First-principles data

Zr₃InN in Cmcm | DFT-r2SCAN | Drude plasma frequency: 3.55 eV | Fermi velocity vF (rms): 4.34 ×10⁵ m/s | ρλ: 17.7 ×10⁻¹⁶ Ω m² | minimum unscreened plasma frequency: 1.93 eV | largest intraband plasma frequency: 5.02 eV | resistivity scaling figure of merit ρλ for the best axis: 9.34 ×10⁻¹⁶ Ω m²
BaSr₃Zn in C2/m | DFT-r2SCAN | Drude plasma frequency: 1.53 eV | Fermi velocity vF (rms): 2.62 ×10⁵ m/s | ρλ: 60.5 ×10⁻¹⁶ Ω m² | minimum unscreened plasma frequency: 1.26 eV | largest intraband plasma frequency: 1.73 eV | resistivity scaling figure of merit ρλ for the best axis: 47.2 ×10⁻¹⁶ Ω m²
In₆Sn in R-3 | DFT-r2SCAN | Drude plasma frequency: 8.44 eV | Fermi velocity vF (rms): 13.1 ×10⁵ m/s | ρλ: 9.47 ×10⁻¹⁶ Ω m² | minimum unscreened plasma frequency: 7.95 eV | largest intraband plasma frequency: 8.67 eV | resistivity scaling figure of merit ρλ for the best axis: 9.30 ×10⁻¹⁶ Ω m²
Zr₂Co₃Al in P6₃/mmc | DFT-r2SCAN | Drude plasma frequency: 2.89 eV | Fermi velocity vF (rms): 2.52 ×10⁵ m/s | ρλ: 16.1 ×10⁻¹⁶ Ω m² | minimum unscreened plasma frequency: 2.85 eV | largest intraband plasma frequency: 2.98 eV | resistivity scaling figure of merit ρλ for the best axis: 15.9 ×10⁻¹⁶ Ω m²
Zr₄In₂N in I4₁/amd | DFT-r2SCAN | Drude plasma frequency: 1.90 eV | Fermi velocity vF (rms): 2.57 ×10⁵ m/s | ρλ: 37.7 ×10⁻¹⁶ Ω m² | minimum unscreened plasma frequency: 1.81 eV | largest intraband plasma frequency: 2.08 eV | resistivity scaling figure of merit ρλ for the best axis: 31.8 ×10⁻¹⁶ Ω m²
CuHgCr₄S₈ in F-43m | DFT-r2SCAN | Drude plasma frequency: 1.43 eV | Fermi velocity vF (rms): 1.87 ×10⁵ m/s | ρλ: 47.8 ×10⁻¹⁶ Ω m² | current spin polarization: 96 %
Zr₃FeRh₂ in P4/mmm | DFT-r2SCAN | Drude plasma frequency: 4.97 eV | Fermi velocity vF (rms): 4.80 ×10⁵ m/s | ρλ: 9.99 ×10⁻¹⁶ Ω m² | minimum unscreened plasma frequency: 4.06 eV | largest intraband plasma frequency: 5.37 eV | resistivity scaling figure of merit ρλ for the best axis: 8.53 ×10⁻¹⁶ Ω m²
SrLa₄Se₅ in C2/m | r2SCAN+rVV10 | Drude plasma frequency: 3.61 eV | Fermi velocity vF (rms): 5.34 ×10⁵ m/s | ρλ: 21.0 ×10⁻¹⁶ Ω m² | minimum unscreened plasma frequency: 2.89 eV | largest intraband plasma frequency: 4.18 eV | resistivity scaling figure of merit ρλ for the best axis: 17.0 ×10⁻¹⁶ Ω m²
Y₄Se₃S₂ in C2/m | r2SCAN+rVV10 | Drude plasma frequency: 3.39 eV | Fermi velocity vF (rms): 5.73 ×10⁵ m/s | ρλ: 25.7 ×10⁻¹⁶ Ω m² | minimum unscreened plasma frequency: 2.96 eV | largest intraband plasma frequency: 3.78 eV | resistivity scaling figure of merit ρλ for the best axis: 21.5 ×10⁻¹⁶ Ω m²
LaMg5Pt2 in Immm | DFT-r2SCAN | Drude plasma frequency: 4.78 eV | Fermi velocity vF (rms): 6.28 ×10⁵ m/s | ρλ: 14.5 ×10⁻¹⁶ Ω m² | minimum unscreened plasma frequency: 4.28 eV | largest intraband plasma frequency: 5.21 eV | resistivity scaling figure of merit ρλ for the best axis: 11.8 ×10⁻¹⁶ Ω m²
Sc₂Rh₂GaAl₃ in Cm | DFT-r2SCAN | Drude plasma frequency: 4.49 eV | Fermi velocity vF (rms): 4.71 ×10⁵ m/s | ρλ: 12.1 ×10⁻¹⁶ Ω m² | minimum unscreened plasma frequency: 4.28 eV | largest intraband plasma frequency: 4.79 eV | resistivity scaling figure of merit ρλ for the best axis: 11.0 ×10⁻¹⁶ Ω m²
SrLaPt₁₀ in Pmmm | DFT-r2SCAN | Drude plasma frequency: 4.77 eV | Fermi velocity vF (rms): 4.95 ×10⁵ m/s | ρλ: 11.5 ×10⁻¹⁶ Ω m² | minimum unscreened plasma frequency: 4.18 eV | largest intraband plasma frequency: 5.76 eV | resistivity scaling figure of merit ρλ for the best axis: 7.86 ×10⁻¹⁶ Ω m²
Sc₄Ru₂PdCu in R-3m | DFT-r2SCAN | Drude plasma frequency: 4.38 eV | Fermi velocity vF (rms): 5.18 ×10⁵ m/s | ρλ: 13.9 ×10⁻¹⁶ Ω m² | minimum unscreened plasma frequency: 4.34 eV | largest intraband plasma frequency: 4.40 eV | resistivity scaling figure of merit ρλ for the best axis: 13.7 ×10⁻¹⁶ Ω m²
Ce₂CoNi₂ in C2/m | DFT-r2SCAN | Drude plasma frequency: 2.30 eV | Fermi velocity vF (rms): 2.06 ×10⁵ m/s | ρλ: 21.1 ×10⁻¹⁶ Ω m² | minimum unscreened plasma frequency: 1.77 eV | largest intraband plasma frequency: 2.80 eV | resistivity scaling figure of merit ρλ for the best axis: 14.9 ×10⁻¹⁶ Ω m²
Sc3TiC2Se2 in P3m1 | DFT-r2SCAN | Drude plasma frequency: 2.61 eV | Fermi velocity vF (rms): 3.38 ×10⁵ m/s | ρλ: 25.0 ×10⁻¹⁶ Ω m² | minimum unscreened plasma frequency: 0.59 eV | largest intraband plasma frequency: 3.17 eV | resistivity scaling figure of merit ρλ for the best axis: 17.1 ×10⁻¹⁶ Ω m²
V4N3 in I4/mmm | DFT-r2SCAN | Drude plasma frequency: 3.27 eV | Fermi velocity vF (rms): 2.65 ×10⁵ m/s | ρλ: 13.2 ×10⁻¹⁶ Ω m² | minimum unscreened plasma frequency: 2.66 eV | largest intraband plasma frequency: 3.54 eV | resistivity scaling figure of merit ρλ for the best axis: 11.7 ×10⁻¹⁶ Ω m²
LaPdCuAs₂ in I-4m2 | DFT-r2SCAN | Drude plasma frequency: 3.95 eV | Fermi velocity vF (rms): 4.76 ×10⁵ m/s | ρλ: 16.2 ×10⁻¹⁶ Ω m² | minimum unscreened plasma frequency: 3.72 eV | largest intraband plasma frequency: 4.37 eV | resistivity scaling figure of merit ρλ for the best axis: 12.9 ×10⁻¹⁶ Ω m²
Mg₂ZrPt in Cmcm | DFT-r2SCAN | Drude plasma frequency: 3.51 eV | Fermi velocity vF (rms): 4.14 ×10⁵ m/s | ρλ: 17.6 ×10⁻¹⁶ Ω m² | minimum unscreened plasma frequency: 3.23 eV | largest intraband plasma frequency: 3.70 eV | resistivity scaling figure of merit ρλ for the best axis: 15.8 ×10⁻¹⁶ Ω m²
Ti₅Mn₄Ru in P4/mmm | DFT-r2SCAN | Drude plasma frequency: 4.31 eV | Fermi velocity vF (rms): 3.61 ×10⁵ m/s | ρλ: 10.5 ×10⁻¹⁶ Ω m² | minimum unscreened plasma frequency: 3.19 eV | largest intraband plasma frequency: 4.77 eV | resistivity scaling figure of merit ρλ for the best axis: 8.30 ×10⁻¹⁶ Ω m²
Ho₄Sb₃ in I-43d | r2SCAN+rVV10 | Drude plasma frequency: 2.40 eV | Fermi velocity vF (rms): 2.53 ×10⁵ m/s | ρλ: 22.9 ×10⁻¹⁶ Ω m²
Ru6Ga5Al in Cmmm | DFT-r2SCAN | Drude plasma frequency: 6.62 eV | Fermi velocity vF (rms): 5.13 ×10⁵ m/s | ρλ: 6.62 ×10⁻¹⁶ Ω m² | minimum unscreened plasma frequency: 6.35 eV | largest intraband plasma frequency: 6.78 eV | resistivity scaling figure of merit ρλ for the best axis: 6.21 ×10⁻¹⁶ Ω m²
Ba₃Au₄ in R-3 | DFT-r2SCAN | Drude plasma frequency: 2.31 eV | Fermi velocity vF (rms): 3.20 ×10⁵ m/s | ρλ: 31.7 ×10⁻¹⁶ Ω m² | minimum unscreened plasma frequency: 2.28 eV | largest intraband plasma frequency: 2.36 eV | resistivity scaling figure of merit ρλ for the best axis: 30.3 ×10⁻¹⁶ Ω m²
Ag₃Bi₃InSe₈ in R-3m | r2SCAN+rVV10 | Drude plasma frequency: 2.81 eV | Fermi velocity vF (rms): 5.31 ×10⁵ m/s | ρλ: 34.6 ×10⁻¹⁶ Ω m² | minimum unscreened plasma frequency: 2.60 eV | largest intraband plasma frequency: 2.91 eV | resistivity scaling figure of merit ρλ for the best axis: 32.8 ×10⁻¹⁶ Ω m²
MgWPt₆ in Fm-3m | DFT-r2SCAN | Drude plasma frequency: 3.94 eV | Fermi velocity vF (rms): 3.72 ×10⁵ m/s | ρλ: 14.5 ×10⁻¹⁶ Ω m²
Ag₆TcF₁₂ in R-3 | DFT-r2SCAN | Drude plasma frequency: 0.65 eV | Fermi velocity vF (rms): 0.77 ×10⁵ m/s | ρλ: 94.4 ×10⁻¹⁶ Ω m² | minimum unscreened plasma frequency: 0.58 eV | largest intraband plasma frequency: 0.68 eV | resistivity scaling figure of merit ρλ for the best axis: 89.8 ×10⁻¹⁶ Ω m²
V₂Pd₈As in Immm | DFT-r2SCAN | Drude plasma frequency: 2.57 eV | Fermi velocity vF (rms): 2.54 ×10⁵ m/s | ρλ: 21.5 ×10⁻¹⁶ Ω m² | minimum unscreened plasma frequency: 1.72 eV | largest intraband plasma frequency: 3.37 eV | resistivity scaling figure of merit ρλ for the best axis: 14.7 ×10⁻¹⁶ Ω m²
HfAgZn₂ in Cmcm | DFT-r2SCAN | Drude plasma frequency: 4.02 eV | Fermi velocity vF (rms): 4.41 ×10⁵ m/s | ρλ: 14.8 ×10⁻¹⁶ Ω m² | minimum unscreened plasma frequency: 3.55 eV | largest intraband plasma frequency: 4.47 eV | resistivity scaling figure of merit ρλ for the best axis: 12.5 ×10⁻¹⁶ Ω m²
stibiopalladinite (Pd₅Sb₂) | DFT-r2SCAN | Drude plasma frequency: 2.04 eV | Fermi velocity vF (rms): 3.04 ×10⁵ m/s | ρλ: 38.8 ×10⁻¹⁶ Ω m² | minimum unscreened plasma frequency: 2.00 eV | largest intraband plasma frequency: 2.11 eV | resistivity scaling figure of merit ρλ for the best axis: 34.6 ×10⁻¹⁶ Ω m²
Mg₂Ir₅InB₂ in P4/mbm | DFT-r2SCAN | Drude plasma frequency: 4.56 eV | Fermi velocity vF (rms): 6.49 ×10⁵ m/s | ρλ: 16.4 ×10⁻¹⁶ Ω m² | minimum unscreened plasma frequency: 3.79 eV | largest intraband plasma frequency: 5.81 eV | resistivity scaling figure of merit ρλ for the best axis: 10.3 ×10⁻¹⁶ Ω m²
MgZr4Cu in P4/mmm | DFT-r2SCAN | Drude plasma frequency: 2.86 eV | Fermi velocity vF (rms): 3.25 ×10⁵ m/s | ρλ: 21.1 ×10⁻¹⁶ Ω m² | minimum unscreened plasma frequency: 1.87 eV | largest intraband plasma frequency: 3.25 eV | resistivity scaling figure of merit ρλ for the best axis: 16.4 ×10⁻¹⁶ Ω m²
ThRu2 in Fd-3m | DFT-r2SCAN | Drude plasma frequency: 2.55 eV | Fermi velocity vF (rms): 2.02 ×10⁵ m/s | ρλ: 17.8 ×10⁻¹⁶ Ω m² | current spin polarization: -1 %
RuCuSn4 in I4/mcm | DFT-r2SCAN | Drude plasma frequency: 3.77 eV | Fermi velocity vF (rms): 5.03 ×10⁵ m/s | ρλ: 18.9 ×10⁻¹⁶ Ω m² | minimum unscreened plasma frequency: 3.54 eV | largest intraband plasma frequency: 4.20 eV | resistivity scaling figure of merit ρλ for the best axis: 15.2 ×10⁻¹⁶ Ω m²